Calculated properties

| formula | space group | case | functional | ionization potential [eV] |
|---|---|---|---|---|
| Hg₃STe₂ | Cmc2₁, no. 36 | (010) face, 3.8 Å thick | DFT (LDA) | 5.4 |